Simulation summary

With scalar-relativistic r2SCAN, we obtain for a free pair of neutral oxygen and xenon atoms (lowest electronic state found, spin-unrestricted) a net number of unpaired spins (0.5 Å apart) of 0.00, a net number of unpaired spins (0.6 Å apart) of 0.00, a net number of unpaired spins (0.7 Å apart) of 0.00, a net number of unpaired spins (0.8 Å apart) of 0.00, a net number of unpaired spins (0.9 Å apart) of 0.00 and a net number of unpaired spins (1 Å apart) of 0.00.
With scalar-relativistic LDA, we obtain for a free pair of neutral germanium and indium atoms (lowest electronic state found, spin-unrestricted) (remark: unlike r2SCAN's) a net number of unpaired spins (0.35 Å apart) of 3 and a net number of unpaired spins (2 Å apart) of 1.
Calculations on a free pair of neutral gallium and mercury atoms (lowest electronic state found, spin-unrestricted) with scalar-relativistic r2SCAN yield a net number of unpaired spins (1.4 Å apart) of 1, a net number of unpaired spins (1.5 Å apart) of 1, a net number of unpaired spins (1.6 Å apart) of 1, a net number of unpaired spins (1.8 Å apart) of 1, a net number of unpaired spins (2 Å apart) of 1 and a net number of unpaired spins (2.2 Å apart) of 1.
With scalar-relativistic CCSD(T), we obtain for an isolated pair of neutral Mn and Bi atoms (lowest electronic state found, spin-unrestricted) (remark: unlike r2SCAN's) a net number of unpaired spins (0.7 Å apart) of 0.00 and a net number of unpaired spins (1.8 Å apart) of 2.
With scalar-relativistic PBE0, we obtain for a single gas-phase pair of neutral Ba atoms (lowest electronic state found, spin-unrestricted) (remark: unlike r2SCAN's) a net number of unpaired spins (0.35 Å apart) of 2, a net number of unpaired spins (0.7 Å apart) of 2, a net number of unpaired spins (1.3 Å apart) of 2 and a net number of unpaired spins (1.6 Å apart) of 2.
With scalar-relativistic r2SCAN, we obtain for a free pair of neutral lanthanum and iridium atoms (lowest electronic state found, spin-unrestricted) a net number of unpaired spins (0.9 Å apart) of 0.00, a net number of unpaired spins (1 Å apart) of 0.00, a net number of unpaired spins (1.1 Å apart) of 0.00, a net number of unpaired spins (1.2 Å apart) of 0.00, a net number of unpaired spins (1.3 Å apart) of 0.00 and a net number of unpaired spins (1.4 Å apart) of 0.00.
Calculations on a free pair of neutral krypton and silver atoms (lowest electronic state found, spin-unrestricted) with scalar-relativistic MP2 (remark: unlike r2SCAN's) yield a net number of unpaired spins (0.5 Å apart) of 1.
Calculations on a single gas-phase pair of neutral Cs atoms (lowest electronic state found, spin-unrestricted) with scalar-relativistic r2SCAN yield a net number of unpaired spins (0.35 Å apart) of 0.00, a net number of unpaired spins (0.4 Å apart) of 0.00, a net number of unpaired spins (0.45 Å apart) of 0.00, a net number of unpaired spins (0.5 Å apart) of 2, a net number of unpaired spins (0.6 Å apart) of 2 and a net number of unpaired spins (0.7 Å apart) of 2.
With scalar-relativistic r2SCAN, we obtain for an isolated pair of neutral V and Zn atoms (lowest electronic state found, spin-unrestricted) a net number of unpaired spins (0.25 Å apart) of 3, a net number of unpaired spins (0.3 Å apart) of 3, a net number of unpaired spins (0.35 Å apart) of 3, a net number of unpaired spins (0.4 Å apart) of 3, a net number of unpaired spins (0.45 Å apart) of 1 and a net number of unpaired spins (0.5 Å apart) of 3.
Calculations on a free pair of neutral strontium and tellurium atoms (lowest electronic state found, spin-unrestricted) with scalar-relativistic PBE0 (remark: unlike r2SCAN's) yield a net number of unpaired spins (0.45 Å apart) of 2.
With scalar-relativistic r2SCAN, we obtain for a free pair of neutral palladium and tellurium atoms (lowest electronic state found, spin-unrestricted) a net number of unpaired spins (0.35 Å apart) of 2, a net number of unpaired spins (0.4 Å apart) of 2, a net number of unpaired spins (0.45 Å apart) of 2, a net number of unpaired spins (0.6 Å apart) of 0.00, a net number of unpaired spins (0.7 Å apart) of 0.00 and a net number of unpaired spins (0.8 Å apart) of 0.00.
With scalar-relativistic LDA, we obtain for a free pair of neutral gallium and cadmium atoms (lowest electronic state found, spin-unrestricted) (remark: unlike r2SCAN's) a net number of unpaired spins (1.4 Å apart) of 1.
Calculations on an isolated pair of neutral Ru and W atoms (lowest electronic state found, spin-unrestricted) with scalar-relativistic r2SCAN yield a net number of unpaired spins (0.35 Å apart) of 2, a net number of unpaired spins (0.45 Å apart) of 4, a net number of unpaired spins (0.5 Å apart) of 4, a net number of unpaired spins (0.6 Å apart) of 4, a net number of unpaired spins (0.7 Å apart) of 4 and a net number of unpaired spins (1 Å apart) of 2.
Calculations on an isolated pair of neutral Cd and La atoms (lowest electronic state found, spin-unrestricted) with scalar-relativistic r2SCAN yield a net number of unpaired spins (2.8 Å apart) of 3 and a net number of unpaired spins (3 Å apart) of 3.
Calculations on a free pair of neutral barium and gold atoms (lowest electronic state found, spin-unrestricted) with scalar-relativistic r2SCAN yield a net number of unpaired spins (1.5 Å apart) of 1, a net number of unpaired spins (1.6 Å apart) of 1, a net number of unpaired spins (1.8 Å apart) of 1, a net number of unpaired spins (2 Å apart) of 1, a net number of unpaired spins (2.2 Å apart) of 1 and a net number of unpaired spins (2.4 Å apart) of 1.
Calculations on a free pair of neutral chromium and ruthenium atoms (lowest electronic state found, spin-unrestricted) with scalar-relativistic LDA (remark: unlike r2SCAN's) yield a net number of unpaired spins (0.6 Å apart) of 2.
With scalar-relativistic CCSD(T), we obtain for an isolated pair of neutral Na and Ga atoms (lowest electronic state found, spin-unrestricted) (remark: unlike r2SCAN's) a net number of unpaired spins (2.6 Å apart) of 0.00.
Calculations on a free pair of neutral krypton and palladium atoms (lowest electronic state found, spin-unrestricted) with scalar-relativistic PBE0 (remark: unlike r2SCAN's) yield a net number of unpaired spins (0.4 Å apart) of 2.
Calculations on a free pair of neutral zirconium and xenon atoms (lowest electronic state found, spin-unrestricted) with scalar-relativistic r2SCAN (remark: spin-contaminated, so the true ground state's may differ) yield a net number of unpaired spins (0.6 Å apart) of 0.00, a net number of unpaired spins (1.5 Å apart) of 0.00, a net number of unpaired spins (1.6 Å apart) of 0.00, a net number of unpaired spins (1.8 Å apart) of 2 and a net number of unpaired spins (2 Å apart) of 2.
With scalar-relativistic r2SCAN, we obtain for a free pair of neutral yttrium and silver atoms (lowest electronic state found, spin-unrestricted) (remark: spin-contaminated, so the true ground state's may differ) a net number of unpaired spins (0.4 Å apart) of 0.00, a net number of unpaired spins (0.5 Å apart) of 0.00, a net number of unpaired spins (2 Å apart) of 0.00, a net number of unpaired spins (2.2 Å apart) of 0.00 and a net number of unpaired spins (2.4 Å apart) of 0.00.
Calculations on a free pair of neutral scandium and lutetium atoms (lowest electronic state found, spin-unrestricted) with scalar-relativistic CCSD(T) (remark: unlike r2SCAN's) yield a net number of unpaired spins (1.6 Å apart) of 0.00, a net number of unpaired spins (1.8 Å apart) of 0.00 and a net number of unpaired spins (2 Å apart) of 0.00.
With scalar-relativistic r2SCAN, we obtain for a free pair of neutral calcium and thallium atoms (lowest electronic state found, spin-unrestricted) a net number of unpaired spins (0.3 Å apart) of 1, a net number of unpaired spins (0.35 Å apart) of 1, a net number of unpaired spins (0.4 Å apart) of 1, a net number of unpaired spins (0.45 Å apart) of 1, a net number of unpaired spins (0.5 Å apart) of 3 and a net number of unpaired spins (0.6 Å apart) of 5.
Calculations on a free pair of neutral nickel and bismuth atoms (lowest electronic state found, spin-unrestricted) with scalar-relativistic r2SCAN yield a net number of unpaired spins (0.9 Å apart) of 1, a net number of unpaired spins (1 Å apart) of 1, a net number of unpaired spins (1.1 Å apart) of 1, a net number of unpaired spins (1.2 Å apart) of 1, a net number of unpaired spins (1.3 Å apart) of 3 and a net number of unpaired spins (1.4 Å apart) of 3.
Calculations on a free pair of neutral cadmium and mercury atoms (lowest electronic state found, spin-unrestricted) with scalar-relativistic Hartree-Fock (remark: unlike r2SCAN's) yield a net number of unpaired spins (0.45 Å apart) of 2 and a net number of unpaired spins (1.6 Å apart) of 2.
Calculations on a free pair of neutral nitrogen and rhenium atoms (lowest electronic state found, spin-unrestricted) with scalar-relativistic r2SCAN (remark: spin-contaminated, so the true ground state's may differ) yield a net number of unpaired spins (1.3 Å apart) of 0.00, a net number of unpaired spins (1.4 Å apart) of 0.00 and a net number of unpaired spins (1.5 Å apart) of 0.00.
Calculations on an isolated pair of neutral C and Mo atoms (lowest electronic state found, spin-unrestricted) with scalar-relativistic r2SCAN yield a net number of unpaired spins (1 Å apart) of 2, a net number of unpaired spins (1.1 Å apart) of 2, a net number of unpaired spins (1.2 Å apart) of 2, a net number of unpaired spins (1.3 Å apart) of 2 and a net number of unpaired spins (1.4 Å apart) of 2.
Calculations on an isolated pair of neutral P and Cl atoms (lowest electronic state found, spin-unrestricted) with scalar-relativistic r2SCAN yield a net number of unpaired spins (0.15 Å apart) of 0.00, a net number of unpaired spins (0.2 Å apart) of 0.00, a net number of unpaired spins (0.25 Å apart) of 0.00, a net number of unpaired spins (0.3 Å apart) of 0.00, a net number of unpaired spins (0.35 Å apart) of 0.00 and a net number of unpaired spins (0.8 Å apart) of 2.
Calculations on a free pair of neutral calcium and palladium atoms (lowest electronic state found, spin-unrestricted) with scalar-relativistic ωB97M-V (remark: unlike r2SCAN's) yield a net number of unpaired spins (0.4 Å apart) of 2 and a net number of unpaired spins (0.45 Å apart) of 2.
Calculations on a free pair of neutral hydrogen and aluminum atoms (lowest electronic state found, spin-unrestricted) with scalar-relativistic r2SCAN yield a net number of unpaired spins (0.25 Å apart) of 2, a net number of unpaired spins (0.3 Å apart) of 2, a net number of unpaired spins (0.35 Å apart) of 2, a net number of unpaired spins (0.4 Å apart) of 2, a net number of unpaired spins (0.45 Å apart) of 2 and a net number of unpaired spins (0.5 Å apart) of 2.
Calculations on an isolated pair of neutral Mn and Os atoms (lowest electronic state found, spin-unrestricted) with scalar-relativistic ωB97M-V (remark: unlike r2SCAN's) yield a net number of unpaired spins (2 Å apart) of 7.
With scalar-relativistic r2SCAN, we obtain for an isolated pair of neutral He and Bi atoms (lowest electronic state found, spin-unrestricted) a net number of unpaired spins (0.35 Å apart) of 1, a net number of unpaired spins (0.4 Å apart) of 1, a net number of unpaired spins (0.45 Å apart) of 1, a net number of unpaired spins (0.5 Å apart) of 1, a net number of unpaired spins (0.6 Å apart) of 1 and a net number of unpaired spins (0.7 Å apart) of 1.
Calculations on a free pair of neutral bromine and strontium atoms (lowest electronic state found, spin-unrestricted) with scalar-relativistic LDA (remark: unlike r2SCAN's) yield a net number of unpaired spins (1.3 Å apart) of 1.